DFT results

crystal	symmetry	functional	formation energy [eV/atom]
tetragonal In-Au-Al compound InAu₅Al	P4/mmm	PET-OMat-S (machine-learned potential)	-0.24